{"compound": "cubic Rh", "space_group": "#225", "system": "tin as a solute on the (111) face, stepped (332) slab, no reconstruction, step type: B (close-packed, triangular microfacet), terrace width: 12.3 Å, coverage: 1 Sn per 8.0 Å of step, adatom site: terrace hcp", "method": "DFT (PBEsol)", "z − z(unrelaxed terrace) [angstrom]": 2.06, "shortest tin-rhodium distance [angstrom]": 2.63}
{"compound": "cubic Cu", "space_group": "#225", "system": "atomic Br adsorbate on the (100)-oriented surface, Br bound to 2 terrace Cu midway between steps, Br–Br spacing 7.6 Å parallel to the steps, which run along [011] between 11.4 Å terraces on non-reconstructed vicinal (9 -1 1)", "method": "DFT (PBEsol)", "z − z(unrelaxed terrace) [angstrom]": 2.03, "shortest bromine-copper distance [angstrom]": 2.39}
{"compound": "Al", "space_group": "Fm-3m", "system": "adsorbed atomic F on the (111) surface, unreconstructed, with the B step (close-packed, with a triangular microfacet), on the vicinal (332) surface with terraces 13.1 Å wide, one F per 8.5 Å of step, with F in the terrace's middle, bonded to 1 Al of the terrace", "method": "DFT (PBEsol)", "z − z(unrelaxed terrace) [angstrom]": 2.27, "shortest fluorine-aluminum distance [angstrom]": 1.69}
{"compound": "hexagonal Ru", "space_group": "#194", "system": "atomic P adsorbate on the (0001)-oriented surface, unreconstructed vicinal (01-19), close-packed A step (square microfacet), alternating A/B steps, avg. terrace width 10.5 Å, P site: fcc (mid-terrace), coordination: 3 Ru (terrace), 1 P/8.1 Å of step", "method": "DFT (PBEsol)", "z − z(unrelaxed terrace) [angstrom]": 1.72, "shortest phosphorus-ruthenium distance [angstrom]": 2.31}